First-principles data

## Ti₃CN₂(101̄0) surface (space group P3̄m1), 5.2 Å film
DFT-r2SCAN results
work function: 3.88 eV